Calculated properties

formula & symmetry & functional & result \\
\hline
AgGaSnO2 & #24 & r2SCAN+rVV10 & density 7.30 g/cm³; energy above competing phases 439 meV/atom; cohesive energy 4.00 eV/atom; states at Fermi level 0.14 per eV per atom \\
Ag3VO4 & #19 & HSEsol & net moment 0.0 μB/atom \\